Computed values

## CaHg2Cl6 (Pnnm)
r2SCAN+rVV10 results
compression modulus: 33 GPa

## RhAgCs2Cl6 (P-3m1, No. 164)
r2SCAN+rVV10 results
volume per atom: 27.6 Å³/atom